Calculated properties

When a neutral Sb vacancy in Sn2Sb2Se5 [P-3m1] (36-atom cell, from the pure elements) is calculated with r²SCAN+rVV10, the ΔEf is 0.99 eV.
When the (112̄0) surface of Bi₂SmLi₃ [No. 164] (7.0 Å film) is calculated with DFT-PBEsol, the net magnetic moment μ is 0.88 μB/atom.
When the (010) surface of SrHN [No. 62] (7.8 Å film) is calculated with PET-MAD-S 1.6 (machine-learned potential), the surface energy per unit area is 0.77 J/m^2.
We ran DFT-PBEsol on Ti2Pd2GaSb [I-42d] and found that its calculated widest band gap in the vicinity of the Fermi level is 0.577 eV and its calculated E_LUMO − E_HOMO is 0.577 eV.
When the (101̄0) surface of CrV₅ [No. 194] (4.3 Å film) is calculated with DFT-PBEsol, the surface energy per unit area is 2.77 J/m^2.
When the (110) surface of CrMo [No. 227] (8.5 Å film) is calculated with DFT-PBEsol, the average nearest-neighbor distance is 2.444 Å, the distance between the top and bottom atomic planes of the slab is 6.356 Å and the shortest nearest-neighbor distance is 2.375 Å.
When a substitutional gold impurity at the palladium site (site 2 of 5) in Sn₃Pd₁₂Ca [No. 123] (4.17% Au) is calculated with DFT-HSE06, the average DOS within approximately ±0.4 eV of the Fermi level is 0.217 states/eV per atom.
When Cu2ZnGeSe4 (phase not stated) is measured, the band gap is 1.6 eV (direct). We ran DFT-PBEsol on copper zinc germanium selenide (Cu₂ZnGeSe₄) [No. 5] and found that its calculated band gap is 0.00 eV.
We ran DFT-PBEsol on the (100) surface of Pd₂Co₅ [No. 12] (8.4 Å film) and found that its electron work function is 4.78 eV.
We ran DFT-r2SCAN on the (110) surface of CuPd₂Hf [No. 123] (9.4 Å film) and found that its surface energy per unit area is 1.52 J/m^2.
We ran r²SCAN+SOC on neutral krypton in an interstitial position in Bi₃Pd₁₂Zr [No. 123] (32-atom cell) (remark: doubtful: the average over energy may be far from the value at the Fermi level itself, and can even change the other way) and found that its average DOS within approximately ±0.4 eV of the Fermi level is 0.427 states/eV per atom.
We ran DFT (LDA) on a neutral strontium-on-calcium antisite defect in PtCaSr [No. 216] (48-atom cell, from the pure elements) (remark: doubtful: it includes the strain energy of another functional's geometry) and found that its ΔEf is -0.03 eV.